| Compound | Symmetry | Case | Method | Remark | Formation energy [eV per atom] |
|---|---|---|---|---|---|
| Tm2V5Rh3 | Ibam | - | GGA-PBE | - | -0.20 |
| HfTi2SnS8 | C2/m | - | WC | doubtful: it includes the strain energy of another functional's geometry | -1.12 |
| AuGa2 | P-3m1 | - | GGA-PBEsol | - | -0.13 |
| rhombohedral TiSn3S7Te | R3m, rhombohedral | - | GGA-PBEsol | doubtful: it includes the strain energy of another functional's geometry | -0.56 |
| SnBiSbSe4 | - | two-dimensional structure | PET-MAD-S 1.6 (machine-learned potential) | - | -0.35 |
| tetragonal HfSnO4 | P-421m, tetragonal | - | GGA-PBE | - | -2.51 |
| beta-lithium gallate | - | - | GGA-PBE | - | -2.01 |
| rhombohedral Ni3In2PBr | R3m, rhombohedral | - | GGA-PBEsol | - | -0.28 |
| Ru2CoPtSi8 | P4mm | - | MACE-MPA-0 (machine-learned potential) | - | -0.38 |
| triclinic TiSn2SiO8 | P-1, triclinic | - | MACE-MPA-0 (machine-learned potential) | - | -2.34 |
| ScGa3Al2P6 | P3m1 | - | GGA-PBEsol | - | -0.52 |
| ordered Ta0.75Nb0.25Se2 | - | two-dimensional structure | DFT-LDA | - | -0.78 |
| MgCd2GeO4 | P3m1 | - | r²SCAN | doubtful: it includes the strain energy of another functional's geometry | -1.44 |
| trigonal Mg2ZnO3 | P-3m1, trigonal | - | MACE-MPA-0+D3(BJ) (machine-learned potential) | - | -2.48 |
| orthorhombic CoPb3S4 | Cmmm, orthorhombic | - | GGA-PBEsol | not the ground state | -0.28 |
| PbAl2HfO6 | P4/mmm | - | MS2 | doubtful: it includes the strain energy of another functional's geometry | -2.51 |
| trigonal Sc2Ge2Se5 | P-3m1, trigonal | - | GGA-PBE | doubtful: it includes the strain energy of another functional's geometry | -0.99 |
| orthorhombic FePtNi2 | Pmmm, orthorhombic | - | WC | doubtful: it includes the strain energy of another functional's geometry | -0.08 |
| Dy2CoGeSi3 | Cmcm | - | GGA-PBE | - | -0.57 |
| trigonal Ga6PAs5 | P3m1, trigonal | - | r²SCAN | - | -0.45 |
| LuHf2TaO8 | I-4 | - | GGA-PBEsol | - | -3.44 |
| trigonal ordered In0.125Ga0.875Se | P3m1, trigonal | - | r²SCAN+D3(BJ) | - | -0.67 |
| W2CO | P-6m2 | - | r²SCAN | doubtful: it includes the strain energy of another functional's geometry | -0.33 |
| Hf4ZrCN4 | R3m | - | PET-OMat-S (machine-learned potential) | - | -1.67 |
| monoclinic AgVW2O8 | C2/c, monoclinic | - | PBE+U | - | -2.02 |
| monoclinic SnPtS2Se2 | Pm, monoclinic | - | LAK | doubtful: it includes the strain energy of another functional's geometry | -0.41 |
| β-TaNO | - | - | GGA-PBE | - | -1.93 |
| triclinic HfMoPt8 | P-1, triclinic | - | GGA-PBEsol | - | -0.52 |
| langasite-type Ba3Ga3Si2NbO14 | - | - | GGA-PBE | doubtful: it includes the strain energy of another functional's geometry | -2.60 |
| orthorhombic KAuZrS3 | Cmcm, orthorhombic | - | PET-OMAD-S+D3(BJ) (machine-learned potential) | - | -1.25 |
| orthorhombic AuCdGe8 | Cmmm, orthorhombic | - | PW91 | - | 0.18 |
| tetragonal Pb2ZrNbO6 | P4/mmm, tetragonal | - | GGA-PBE | - | -2.20 |